Calculated properties

Calculations on a sheet of MgI2 (two layers, parallel, I over Mg) with r2SCAN+D3(BJ) yield an electron affinity of 2.58 eV. With PBE+D3(BJ), we obtain for a sheet of PbI2 (parallel-stacked bilayer, I on top of I) an electron affinity of 3.77 eV. With SCAN, we obtain for a sheet of WSeTe (bilayer, 180° twist, Te above a hollow site) (remark: doubtful) an electron affinity of 4.62 eV. With LDA, we obtain for a sheet of ordered InSe0.5S0.5 (bilayer, 0° twist, Se atop S) (remark: doubtful) an electron affinity of 5.23 eV. Calculations on a sheet of CdCl2 with LDA yield an electron affinity of 4.10 eV. With r2SCAN, we obtain for a sheet of ScBiSe2Te (two layers, parallel, Te over Sc) (remark: doubtful) an electron affinity of 6.26 eV. With HSE06, we obtain for a sheet of ordered In0.5Ga0.5Se (remark: doubtful) an electron affinity of 4.09 eV. With HSE06, we obtain for a sheet of ZrS2 (double layer, interlayer rotation 180°, S at the Zr top site) an electron affinity of 5.21 eV. Calculations on a sheet of MoSeTe (bilayer, 0° twist, Se atop Te) with PBE+D3(BJ) (remark: doubtful) yield an electron affinity of 3.40 eV. With PBE+D3(BJ), we obtain for a sheet of MoS2 (bilayer, 0° twist, S atop Mo) (remark: doubtful) an electron affinity of 4.24 eV. With PBE+D3(BJ), we obtain for a sheet of Bi2Te2S (bilayer, 0° twist, Te atop S) an electron affinity of 4.52 eV. Calculations on a sheet of InTe with LDA yield an electron affinity of 4.00 eV. With r2SCAN+rVV10, we obtain for a sheet of WS2 an electron affinity of 3.95 eV. Calculations on a sheet of BiSbSe3 (double layer, interlayer rotation 180°, Se at the Bi top site) with HSE06 (remark: doubtful) yield an electron affinity of 4.93 eV. With revPBE+D3(BJ)-ATM, we obtain for a sheet of Y2Te2Se (bilayer, 180° twist, Te on top of Te) an electron affinity of 4.94 eV. With LDA, we obtain for a sheet of ordered AlTe0.5Se0.5 (bilayer, 180° twist, Se above a hollow site) (remark: doubtful) an electron affinity of 3.69 eV. With LDA, we obtain for a sheet of HfSSe (bilayer, 0° twist, S atop Se) (remark: doubtful) an electron affinity of 5.45 eV. With HSE03, we obtain for a sheet of Sc2CdSe4 an electron affinity of 3.88 eV. Calculations on a sheet of HfSe2 (bilayer, parallel stacking, Se above subsurface Se) with HSE06+D3(BJ)-ATM yield an electron affinity of 4.90 eV. Calculations on a sheet of SnBiSbTe4 (two layers, turned 180°, Te over Bi) with rVV10 (remark: doubtful) yield an electron affinity of 4.63 eV. With r2SCAN, we obtain for a sheet of MoSe2 (parallel-stacked bilayer, Se on top of Se) an electron affinity of 3.97 eV. Calculations on a sheet of BiSnSbS4 (180°-twisted bilayer with S directly above non-interfacial S) with LDA (remark: doubtful) yield an electron affinity of 5.41 eV. With LDA, we obtain for a sheet of Sb2SeTe2 (2L, θ = 180°, Se aligned over a subsurface Te atom) (remark: doubtful) an electron affinity of 4.08 eV. With r2SCAN+D3(BJ), we obtain for a sheet of SnSe2 (two layers, parallel, Se over Sn) an electron affinity of 5.43 eV. Calculations on a sheet of Bi2Se3 (bilayer, 180° twist, Se on top of Se) with r2SCAN+rVV10 yield an electron affinity of 4.99 eV. Calculations on a sheet of PbSb2Te4 (bilayer, 0° twist, Te atop Sb) with PBE yield an electron affinity of 4.30 eV. Calculations on a sheet of CoO2 (parallel-stacked bilayer, O on top of O) with LDA+U yield an electron affinity of 7.68 eV. Calculations on a sheet of ordered In0.5Ga0.5S (bilayer, 180° twist, S above a hollow site) with PBE+D3 (remark: doubtful) yield an electron affinity of 4.28 eV. Calculations on a sheet of MoSTe (parallel-stacked bilayer with Te in the hollow position) with HSE06 (remark: doubtful) yield an electron affinity of 5.82 eV. With PBE, we obtain for a sheet of WSSe (double layer, interlayer rotation 180°, Se at the S top site) (remark: doubtful) an electron affinity of 4.67 eV. With LDA, we obtain for a sheet of WSTe (double layer, interlayer rotation 180°, S at the Te top site) (remark: doubtful) an electron affinity of 3.33 eV. With PBE+D3(BJ), we obtain for a sheet of Bi2SeTe2 (double layer, interlayer rotation 180°, Te at the Bi top site) (remark: doubtful) an electron affinity of 4.54 eV.